Calculations on bismuth tantalate in C2 with vdW-DF2 yield a strong optical absorption onset E_onset at 10 μm⁻¹ of 3.684 eV, a power reflection coefficient at 589 nm of 18.77 %, a refractive index n (λ = 589 nm) of 2.529, an absorption index k at 589 nm of 0.000, a refractive index n (λ = 193 nm) of 1.702 and an absorption index k at 193 nm of 1.776.
With DFT (r2SCAN), we obtain for LiSrAs in P6₃/mmc a strong optical absorption onset E_onset at 10 μm⁻¹ of 2.554 eV, a power reflection coefficient at 589 nm of 28.89 %, a refractive index n (λ = 589 nm) of 3.310, an absorption index k at 589 nm of 0.208, a refractive index n (λ = 193 nm) of 1.578 and an absorption index k at 193 nm of 1.940.
With MVS, we obtain for RbKO in F-43m a strong optical absorption onset E_onset at 10 μm⁻¹ of 3.419 eV, a power reflection coefficient at 589 nm of 9.067 %, a refractive index n (λ = 589 nm) of 1.862, an absorption index k at 589 nm of 0.000, a refractive index n (λ = 193 nm) of 1.995 and an absorption index k at 193 nm of 0.619.
With HSEsol, we obtain for Cs₂HgTe₂ in I4/mmm a strong optical absorption onset E_onset at 10 μm⁻¹ of 3.393 eV, a power reflection coefficient at 589 nm of 12.75 %, a refractive index n (λ = 589 nm) of 2.111, an absorption index k at 589 nm of 0.000, a refractive index n (λ = 193 nm) of 1.774 and an absorption index k at 193 nm of 0.947.
With DFT (r2SCAN), we obtain for ordered KCsS₀.₅Se₀.₅ in P4mm a strong optical absorption onset E_onset at 10 μm⁻¹ of 3.275 eV, a power reflection coefficient at 589 nm of 13.07 %, a refractive index n (λ = 589 nm) of 2.133, an absorption index k at 589 nm of 0.000, a refractive index n (λ = 193 nm) of 1.238 and an absorption index k at 193 nm of 1.137.
Calculations on Ba₂MgSe₃ in Immm with WC yield a strong optical absorption onset E_onset at 10 μm⁻¹ of 2.577 eV, a power reflection coefficient at 589 nm of 25.97 %, a refractive index n (λ = 589 nm) of 3.071, an absorption index k at 589 nm of 0.140, a refractive index n (λ = 193 nm) of 1.851 and an absorption index k at 193 nm of 2.006.
With DFT (r2SCAN), we obtain for SnZnSe2 in Pmmn (remark: doubtful) a strong optical absorption onset E_onset at 10 μm⁻¹ of 1.411 eV and an absorption index k at 589 nm of 2.070.
Calculations on InSb₂O₄Br in P4/mmm with TASK yield a strong optical absorption onset E_onset at 10 μm⁻¹ of 3.929 eV, a power reflection coefficient at 589 nm of 15.70 %, a refractive index n (λ = 589 nm) of 2.312, an absorption index k at 589 nm of 0.000, a refractive index n (λ = 193 nm) of 3.208 and an absorption index k at 193 nm of 1.657.
Calculations on P₃O₄Br in P4/mmm with mTASK yield a strong optical absorption onset E_onset at 10 μm⁻¹ of 1.895 eV, a power reflection coefficient at 589 nm of 32.19 %, a refractive index n (λ = 589 nm) of 3.467, an absorption index k at 589 nm of 0.704, a refractive index n (λ = 193 nm) of 2.278 and an absorption index k at 193 nm of 1.499.
With LAK, we obtain for Sb3O4Br in P4/mmm a strong optical absorption onset E_onset at 10 μm⁻¹ of 2.919 eV, a power reflection coefficient at 589 nm of 21.83 %, a refractive index n (λ = 589 nm) of 2.754, an absorption index k at 589 nm of 0.006, a refractive index n (λ = 193 nm) of 2.156 and an absorption index k at 193 nm of 1.931.
Calculations on Mg₅ZnO₆ in P6̄m2 with mBJ yield a strong optical absorption onset E_onset at 10 μm⁻¹ of 6.537 eV, a power reflection coefficient at 589 nm of 4.937 %, a refractive index n (λ = 589 nm) of 1.571, an absorption index k at 589 nm of 0.000, a refractive index n (λ = 193 nm) of 1.733 and an absorption index k at 193 nm of 0.148.
Calculations on 2H-YCuO2 in P63/mmc with DFT-PBEsol yield a strong optical absorption onset E_onset at 10 μm⁻¹ of 2.854 eV, a power reflection coefficient at 589 nm of 18.82 %, a refractive index n (λ = 589 nm) of 2.532, an absorption index k at 589 nm of 0.000 and a refractive index n (λ = 193 nm) of 1.822.